Calculated properties

amorphous Si3N4 with 4.3 F and 4.3 NH per nm², etch step (*N)3SiF + CH3F(g) → (*N)2SiF2 + *N(CH3) (CH3F breaking the Si-N back bond), at the Si that starts bonded to F at 1.58, N at 1.73, N at 1.77 and N at 1.80 Å, whose 1.80 Å bond breaks, 1.16 nm² cell by HSE06-D3(BJ)//r2SCAN+rVV10 (remark: one patch of a glass that a learned potential made; one site of one small amorphous model; the surface is metastable, as it has a lower form) => calculated initial thin-slab band gap including surface states 4.97 eV, highest occupied level of the slab relative to the vacuum level before reaction -6.93 eV, lowest unoccupied orbital energy of the initial slab on the absolute vacuum scale -1.96 eV